{"formula": "K2Ti6O13 (potassium hexatitanate)", "sg": "#12", "xc": "HSE06 hybrid DFT", "calculated band gap [eV]": 4.70}
{"formula": "AgWO3(OH)·H2O", "sg": "#4", "xc": "HSE06 hybrid DFT", "calculated band gap [eV]": 3.18}
{"formula": "TlAl3(BO3)4", "sg": "#155", "xc": "HSE06 hybrid DFT", "calculated band gap [eV]": 3.23}
{"formula": "TiWTc2", "sg": "#216", "xc": "r2SCAN meta-GGA", "calculated band gap [eV]": 0.00}
{"formula": "Sb2O3", "sg": "Pnma", "xc": "r2SCAN+rVV10", "calculated band gap [eV]": 3.29, "measured": "Sb2O3 (senarmontite, Fd-3m): band gap = 4.2 eV"}
{"formula": "Ca4Cu2P3I", "sg": "#164", "xc": "HSE06 hybrid DFT", "calculated band gap [eV]": 1.00}
{"formula": "CsNaZrO3", "sg": "I4mm", "xc": "r2SCAN meta-GGA", "calculated band gap [eV]": 4.07}
{"formula": "K2NaPO4", "sg": "I-4", "xc": "HSE06 hybrid DFT", "calculated band gap [eV]": 6.03}